Calculated properties

Task: estimate the r2SCAN meta-GGA result for a free-standing 0.71 nm thick (100) film of CoSi2 in Fm-3m (5 atomic layers, both faces Si-terminated, with 7.1 N atoms/nm² adsorbed in an ordered layer on the top face).
Answer: adsorbate height h_N measured from the film's topmost atom 0.86 Å and d_min(N_ads–Si) 1.76 Å

Q: What does rev-vdW-DF2 give for CHCHCHCC* → CHCHCH* + C2* on Si-terminated PtSi(011) (lattice parameters b < a < c) (remark: this method missed its lab check; the surface itself rearranges)?
A: The ETS − EIS, with the adsorbed reactant as initial state is 2.07 eV.

Task: estimate the DFT-LDA result for Ruddlesden-Popper-type Ba₃Hf₂O₇ ((001) film at +2% biaxial strain, space group Cmcm, the ideal Ruddlesden-Popper cell's axes a ≤ b) (remark: not checked against measurements; functionals give different space groups).
Answer: lattice parameter along the a axis 4.206 Å, lattice parameter b 4.206 Å, cell parameter along the c axis 21.179 Å, V/Z 187.33 Å³ and avg. ∠M–X–M (X = anion linking MX₆ octahedra) 175.9 degrees

Task: estimate the r²SCAN with half a core hole result for the mean spectrum of 8 random O atoms in amorphous In-Ga-Zn oxide (In:Ga:Zn = 2:2:1) (defect-free, quenched sample 1, 1 eV broadening, energy scale calibrated to ZnO's measured peak) (remark: not checked against measurements; a learned potential made the glass).
Answer: peak absorption cross section at the oxygen K edge (1st peak out of 2) 0.92 Mb and O K-edge absorption cross section at the 2nd of 2 peaks 1.09 Mb

Task: estimate the ωB97M-V//ωB97X-D3(BJ) result for anion dissociation (ZrCl₂(OH)⁻ → ZrCl(OH) + Cl⁻, gas phase) (remark: not checked against measurements; a ground state's spin is unsure).
Answer: ΔE_diss(0 K) 2.81 eV

Task: estimate the r2SCAN meta-GGA result for a Si dangling bond (backed by two Si and one Ge, a model of the Pb1 centre) near the interface of SiO₂/Si₀.₅Ge₀.₅(001) strained to Si (1.0 Å into the Si0.5Ge0.5 from interface 1, total charge +1, reaction: Si-H + H on an anion → bare Si + H2) (remark: one path at one site in one model; the reactants have a lower arrangement; the products have a lower arrangement; a lower spin state wasn't relaxed; the same calculation in HSE06 missed its lab check).
Answer: energy difference between final and initial states, E_f − Ei -0.20 eV

Task: estimate the DFT-LDA result for Mg-substituted polar orthorhombic Hf₀.₅Zr₀.₅O₂ with Mg on 3.12% of cation sites and 1.56% of the O sites vacant to compensate it ((001) film, 0% biaxial strain, one Zr₁₆Hf₁₅MgO₆₃ SQS, lowest-barrier unconstrained switching path found, 32 f.u.) (remark: not checked against measurements; the path passes a structure below both polar states).
Answer: barrier height for polarization switching 32.5 meV per formula unit

Q: What does LAK give for Al on Mo's site in a stack of monoclinic HfO2(010) between Mo(110) electrodes (outermost electrode layer at interface 1, site coordinated by 10 Mo + 1 O, 9.4×10¹³ cm⁻²) (remark: one site in one model; not checked against measurements)?
A: The formation energy at the electrode's Fermi level (against fcc Al and bcc Mo) is -1.03 eV.

Q: What does r²SCAN+rVV10 give for the band of the O-H stretch of weakly hydrogen-bonded OH bonded to Si (the lower in wavenumber of 2 such; one mode per cell) at the reacting site after the step O-H* + HfCl4 → O-HfCl3* + HCl on α-cristobalite SiO2(101) with 4.9 single silanols per nm² (1.6 nm² cell) (remark: the product may have lower forms)?
A: The d_avg of the bonds involved in the stretching mode is 0.969 Å, the longitudinal Cartesian force constant between the bonded atoms is 45.3 eV/Å² and the hydrogen-to-chlorine distance in the hydrogen bond is 2.26 Å.

Task: estimate the HSE06 hybrid DFT result for a Si dangling bond (backed by three N) near the interface of SiO2 on Si3N4 (6.8 Å into the amorphous Si3N4 from interface 1) (remark: one site in one model; a metastable level; the glass itself may hold the carrier; a nearby site is lower; a lower state of another sort isn't counted; this method missed its lab check).
Answer: (+1/0) charge transition level above the VBM of amorphous Si₃N₄ 3.66 eV

Task: estimate the r2SCAN meta-GGA result for an In atom (bonded to 6 O at 2.13 to 2.47 Å) in amorphous InGaZnO_x (In/Ga/Zn molar ratio 5/1/3) (pristine, quenched model 4) (remark: such values missed their lab check, which had only other elements; a learned potential made the glass).
Answer: ¹¹⁵In NMR quadrupolar coupling parameter C_Q 228 MHz and η (EFG) 0.45

Q: What does a collision-limit estimate on ωB97M-V//PBE0-D3(BJ) with Lindemann falloff give for the gas-phase reaction Ta(CH3)3Cl2 → Ta(CH3)2Cl2 + CH3 (remark: not checked against measurements)?
A: The log10 of an upper bound on the rate constant in s⁻¹ at 300 °C, in 100 Pa of N₂ is -3.2.

Q: What does rev-vdW-DF2//r²SCAN+rVV10 give for the ligand transfer O* + CF4 → O-CF3* + F*, which hands F to a top Hf atom (originally bonded to 6 O) on bare m-HfO₂(1̄11) surface (1.31 nm² surface cell) (remark: not checked against measurements)?
A: The reactant adsorption energy before reaction (negative means binding) is -0.25 eV and the reaction energy relative to the separated reactants is -1.89 eV.

Task: estimate the r2SCAN meta-GGA result for a Zn atom (bonded to 4 O; 3.01 Å from the defect) at interstitial H (charge +1; as a hydroxyl; nearest metals Zn at 2.5 Å, In at 2.6 Å, In at 2.6 Å, Zn at 2.6 Å and Zn at 2.9 Å) in amorphous In-Zn oxide (In:Zn = 1:1) (remark: such values missed their lab check; a learned potential made the glass; includes a lasting rearrangement of the glass).
Answer: ⁶⁷Zn C_Q 31.9 MHz and η (EFG) 0.30

Q: What does DFT (PBEsol) give for Y–Ga co-doped polar o-phase Hf₀.₅Zr₀.₅O₂ (Pca2_1) with Y on 6.25% and Ga on 6.25% of cation sites, compensated by vacancies on 3.12% of O sites (zero external stress, one special quasi-random Hf₁₄Zr₁₄Y₂Ga₂O₆₂ cell, domain-wall-free switching with interchange of the spacer and polar layers) (remark: not checked against measurements)?
A: The barrier height for polarization switching is 47.4 meV per formula unit, the E_reversed − E_initial (dopants fixed in place) is 41.5 meV per formula unit and the Ps along c (ΔP/2) is 39.3 μC cm⁻².

Q: What does r²SCAN+rVV10//rev-vdW-DF2 give for the decomposition of surface-bound RhCl(CO)₂ to surface-bound Rh(CO)₂ and Cl on Rh(111) with 6.0 coadsorbed O atoms per nm² (surface cell area 1.01 nm²) (remark: the same calculation in rev-vdW-DF2 missed its lab check on clean surfaces' barriers; the barrier may be too high, as the path starts above the reactants' lowest state; the layer rearranges into a higher form than its reference, and a lower one may exist; the slab's lower magnetic state isn't used)?
A: The ETS − EIS, with the adsorbed reactant as initial state is 0.69 eV, the Ea,app (from the gas-phase reactant) is -2.25 eV and the change in transition-state energy from the clean surface, with both energies relative to the gas is 1.63 eV.

Task: estimate the rev-vdW-DF2 result for SiI₂OCH(CH₂N(CH₃)₂)(CH₃) on the NiSi(111) surface terminated by both Ni and Si (remark: this method missed its lab check).
Answer: formation energy (against CH4(g), NH3(g), H2O(g), SiH4(g), HI(g) and H2(g)) -0.01 eV

Q: What does PBEsol + a Boltzmann size-effect model give for CuAl2-type AgIn₂ (single-crystalline, specularity parameter p = 0, average over crystal orientations) (remark: not checked against measurements; its bulk resistivity comes from a calculation that missed its lab check)?
A: The ρ_film (5 nm, 295 K) is 18.6 μΩ cm, the ρ_film (10 nm, 295 K) is 14.2 μΩ cm, the ρ_film (20 nm, 295 K) is 11.9 μΩ cm and the ρ_film (50 nm, 295 K) is 10.5 μΩ cm.

Task: estimate the r²SCAN + Landauer transport result for the Σ43 (335)[1-10] symmetric tilt grain boundary in rock-salt TaC (remark: this method missed its lab check on pure metals' clean boundaries; may not be converged).
Answer: area-normalized resistance 1.14 fΩ m², ⟨R⟩, average electron reflection probability 56.3 % and Landauer–Büttiker conductance per unit area 0.4922 ×10¹⁵ S/m²

Task: estimate the r2SCAN meta-GGA result for slip by 1/3[1-100] on (0001) in Re in P63/mmc (under 3% tensile strain along the plane's normal, counting the work against that constant stress).
Answer: slip vector magnitude 1.593 Å

Q: What does r2SCAN meta-GGA give for a Ga atom (bonded to 4 O; 2.41 Å from the defect) at an O vacancy holding two H (charge +2; as one H on metal and a hydroxyl; the missing O was bonded to 4 Ga; nearest metals Ga at 1.8 Å, Ga at 2.0 Å, Ga at 2.2 Å, Ga at 2.2 Å and Ga at 3.3 Å) in amorphous In-Ga oxide (In:Ga = 1:2) (remark: not checked against measurements; a learned potential made the glass; without the cell's charged background, about 0.2 eV higher per unit of positive charge; with the core hole its sign may differ)?
A: The ΔEB(Ga 1s, initial state) with respect to the pristine-film Ga average is 0.74 eV and the Ga 1s BE shift (initial state only, same atom, defective minus pristine) is 0.38 eV.

Q: What does rev-vdW-DF2 give for the Si/Ti-terminated (131) surface of C54-type TiSi₂ with an adsorbed SiCl layer (lattice constants a < b < c) (surface cell area 1.11 nm²)?
A: The Φ at 3.6 adsorbates per nm² is 5.11 eV, the Δq_Bader per adsorbate (mean, negative for electron gain) at 3.6 nm⁻² is -0.35 e, the Φ at 5.4 adsorbates per nm² is 5.21 eV, the Δq_Bader per adsorbate (mean, negative for electron gain) at 5.4 nm⁻² is -0.28 e, the Φ at 7.2 adsorbates per nm² is 5.36 eV and the Δq_Bader per adsorbate (mean, negative for electron gain) at 7.2 nm⁻² is -0.22 e.

Q: What does rev-vdW-DF2 give for adsorbed CH₃NCH on Cu(111) (remark: this method missed its lab check)?
A: The formation energy referenced to gas-phase CH₄, NH₃ and H₂ is 2.90 eV.

Q: What does HSE06-D3(BJ)//r²SCAN+rVV10 give for the ligand transfer F* + Al(C2H5)3 → C2H5* + AlF(C2H5)2, which hands C2H5 to a top Zn atom (originally bonded to 4 F and 1 O) on fluorinated hexagonal wurtzite (P6_3mc) ZnO(101̄0) with 11.9 F/nm² (1.34 nm² surface cell) (remark: r2SCAN+rVV10 missed its lab check on barriers; a higher saddle may lie on the way; a lower path may exist; a structure isn't fully relaxed; its electronic state is in doubt; the surface is metastable, as it has a lower form)?
A: The Ea from the adsorbed state is 0.01 eV.

Q: What does optB88-vdW//rev-vdW-DF2 give for the (101) orthorhombic Rh₂Si surface in Pnma, #62 (outer planes as cut: Rh/Si/Si/Rh at depths of 0.0/0.2/1.3/1.5 Å, axes: 5.5 × 3.9 × 7.4 Å) (remark: not checked against measurements)?
A: The surface energy (at mid-range chemical potentials) is 2.3 J/m2.

Q: What does rev-vdW-DF2 give for Co(PF₃)* dissociation to Co* + PF₃* over Al/Co-terminated CoAl(110) (remark: this method puts whole depositions too far uphill; the program warned about an electronic state)?
A: The ΔE_rxn (species adsorbed separately) is -0.66 eV.

Q: What does rev-vdW-DF2 give for SiH₃Cl* → SiH₂Cl* + H* on F-precovered, Si-terminated tetragonal MoSi₂(112) (14.5 F/nm²) (surface cell area 1.24 nm²) (remark: this method missed its lab check on clean surfaces' barriers; the surface itself rearranges; the layer has a lower arrangement that the search missed; the layer rearranges into a higher form than its reference, and a lower one may exist; may include a further rebuilding of the surface)?
A: The ETS − EIS, with the adsorbed reactant as initial state is 1.39 eV.

Q: What does ωB97X-D3(BJ) give for gaseous TaS⁺ (triplet, cation of: tantalum monosulfide) (remark: a ground state's spin is unsure)?
A: The Hirshfeld partial charge on tantalum is 1.00 e, the Hirshfeld partial charge on sulfur is 0.00 e, the Hirshfeld spin density on Ta is 2.09 and the Hirshfeld spin density on S is -0.09.

Q: What does scalar-relativistic Hartree-Fock give for an isolated Rh⁰–Te⁰ atom pair (classical trajectories on the repulsive branch of the lowest potential curve found, at the stated c.m. energy) (remark: not checked against measurements)?
A: The cross section for momentum transfer at an energy of 100 eV is 5.43 Å², the cross section for momentum transfer at an energy of 300 eV is 3.54 Å², the cross section for momentum transfer at an energy of 1000 eV is 1.97 Å² and the cross section for momentum transfer at an energy of 3000 eV is 1.07 Å².

Task: estimate the transition-state theory on HSE06-D3(BJ)//r²SCAN+rVV10 result for bis(ethylcyclopentadienyl)ruthenium adsorbed on a full inhibitor layer of aniline (bound by aniline + OH* → C6H6N* + H2O; 4.2 per nm²), less one molecule per cell, on Cu₂O(100) model of the Cu native oxide, with 5.6 bridging OH sites per nm² (A = 1.43 nm², P = 10 Pa) (remark: not checked against measurements; with estimated vibrations).
Answer: common logarithm of the fraction of sites occupied by the intact molecule at equilibrium at 250 °C, disregarding reactions -7.0

Task: estimate the r2SCAN meta-GGA result for an O atom (bonded to 1 In, 1 Ga and 1 Zn; 3.99 Å from the defect) at an O vacancy (charge 0; the missing O was bonded to 1 In, 1 Ga and 1 Zn; nearest metals Ga at 1.5 Å, Zn at 1.7 Å, In at 2.3 Å, Zn at 3.0 Å and Zn at 3.2 Å) in low-density amorphous structure of InGaZnO₄ at 5.24 grams per cubic centimetre (remark: such values missed their lab check; a learned potential made the glass; the structure isn't a minimum in HSE06).
Answer: C_Q (e²qQ/h) of ¹⁷O 3.74 MHz and η (EFG) 0.70

Q: What does one-shot HSE06 on r²SCAN+rVV10 orbitals and geometries give for an m-Hf₀.₅Zr₀.₅O₂ (100) slab in vacuum (P21/c, 6 cation layers) (Hf planes alternating with Zr planes, HF coverage: 2 per 27 Å² cell on each face) (remark: not checked against measurements; sensitive to the arrangement of H)?
A: The ΔIP vs. bare film (bulk VBM reference, mean of both surfaces) is 0.11 eV.